r2SCAN with HSE06 band edges predicts that a vacant O site (VO) in rhombohedral Sr6YRh(BO3)6 in R-3 (Wyckoff position 18f (0.01, 0.26, 0.19)) (remark: further charges may be stable) has a (2+/+) CTL above the VBM of 2.10 eV, a (2+/+) CTL below the CBM of 2.29 eV, a (+/0) CTL above the VBM of 3.83 eV and a (+/0) CTL below the CBM of 0.56 eV.